ScNb3 (P2/m), -2% uniaxial strain along [100] by PBEsol -> longest Nb–X distance (X = first-shell neighbor) 3.538 Å, mean lateral strain ε$_{lat}$ 0.775 %
niobium dioxide (NbO$_{2}$) (C2/m), +1.5% biaxial strain in the (001) plane by PBE -> longest Nb–X distance (X = first-shell neighbor) 2.582 Å, out-of-plane strain normal to (001) -1.064 %
TiNbSi$_{4}$ (F222) by PBEsol -> longest Nb–X distance (X = first-shell neighbor) 2.788 Å
NbSnPtS6 (Cm), -2.4% biaxial strain in the (010) plane by PBE+D3(BJ) -> longest Nb–X distance (X = first-shell neighbor) 2.594 Å, out-of-plane strain normal to (010) 1.015 %
Nb$_{2}$W$_{5}$ (C2/m), -1% biaxial strain in the (010) plane by PBEsol -> longest Nb–X distance (X = first-shell neighbor) 2.772 Å, out-of-plane strain normal to (010) 0.917 %
TiNbSi2 (Immm), -2.4% uniaxial strain along [010] by PBEsol -> longest Nb–X distance (X = first-shell neighbor) 2.871 Å, mean lateral strain ε$_{lat}$ 0.581 %
NbWMoSi6 (Imm2) by r2SCAN -> longest Nb–X distance (X = first-shell neighbor) 2.665 Å
HfZr2Nb2N5 (Immm), +1% biaxial strain in the (001) plane by PBEsol -> longest Nb–X distance (X = first-shell neighbor) 2.262 Å, out-of-plane strain normal to (001) -0.836 %
NbPtS$_{4}$ (C2/m), at 1.5 GPa by PBE+D3(BJ) -> longest Nb–X distance (X = first-shell neighbor) 2.466 Å, ΔV/V -3.322 %
VNbS$_{4}$ (Cmmm) by PBE -> longest Nb–X distance (X = first-shell neighbor) 2.509 Å
Li$_{2}$Nb$_{4}$O$_{11}$ (C2/m), at 9 GPa by PBE+D3(BJ) -> longest Nb–X distance (X = first-shell neighbor) 2.069 Å, ΔV/V -11.79 %
Nb$_{3}$MoRu$_{5}$Co$_{3}$ (Pmm2), -1% uniaxial strain along [001] by PBE -> longest Nb–X distance (X = first-shell neighbor) 2.911 Å, mean lateral strain ε$_{lat}$ 0.378 %
TaNb3C2N2 (C2/m), +4.5% biaxial strain in the (100) plane by PBE -> longest Nb–X distance (X = first-shell neighbor) 2.328 Å, out-of-plane strain normal to (100) -3.548 %
VNbO$_{4}$ (Cmmm), +1.2% biaxial strain in the (001) plane by PBEsol -> longest Nb–X distance (X = first-shell neighbor) 2.013 Å, out-of-plane strain normal to (001) -1.055 %
Ta$_{2}$NbAsO$_{10}$ (Pm), at 10 GPa by PBE -> longest Nb–X distance (X = first-shell neighbor) 2.221 Å, ΔV/V -5.373 %
NbOI2 (C2), -2% uniaxial strain along [001] by PBE+D3(BJ) -> longest Nb–X distance (X = first-shell neighbor) 2.043 Å, mean lateral strain ε$_{lat}$ 0.542 %
TaNb$_{2}$Ru$_{9}$ (Cmmm) by r2SCAN -> longest Nb–X distance (X = first-shell neighbor) 2.742 Å
NbW3S5Se3 (Pm), +1.5% biaxial strain in the (001) plane by PBE+D3(BJ) -> longest Nb–X distance (X = first-shell neighbor) 2.568 Å, out-of-plane strain normal to (001) -0.507 %
Nb$_{8}$C$_{3}$N$_{5}$ (Pmmm), +1.5% biaxial strain in the (001) plane by PBE -> longest Nb–X distance (X = first-shell neighbor) 2.280 Å, out-of-plane strain normal to (001) -1.456 %
Hf$_{3}$NbO$_{8}$ (Pmm2), -0.75% uniaxial strain along [001] by PBE -> longest Nb–X distance (X = first-shell neighbor) 2.045 Å, mean lateral strain ε$_{lat}$ 0.074 %
monoclinic aluminum niobate, +1.2% uniaxial strain along [100] by PBEsol -> longest Nb–X distance (X = first-shell neighbor) 2.288 Å, mean lateral strain ε$_{lat}$ -0.328 %
ordered NbAs$_{0.25}$P$_{0.75}$ (Pmm2), +1% biaxial strain in the (001) plane by r2SCAN -> longest Nb–X distance (X = first-shell neighbor) 2.623 Å, out-of-plane strain normal to (001) -0.878 %
niobium phosphide (NbP) (Pnma), +2.4% biaxial strain in the (100) plane by PBEsol -> longest Nb–X distance (X = first-shell neighbor) 2.713 Å, out-of-plane strain normal to (100) -2.076 %
Ti2NbCo4Al5 (Pm), -1.5% biaxial strain in the (100) plane by PBEsol -> longest Nb–X distance (X = first-shell neighbor) 2.735 Å, out-of-plane strain normal to (100) 1.425 %